Within WC, hexagonal Sn2Fe3La (space group No. 191) (+1.6% (0001) biaxial strain) is found to have a net spin moment of 1.06 μ_B/atom.